DFT results

Fm-3m HfO2(110), distorted by relaxation, on P42/mnm RuO2(100)
functional: r2SCAN+rVV10
remark: this method missed its lab check
electronic contribution to the film's out-of-plane dielectric constant: 4.85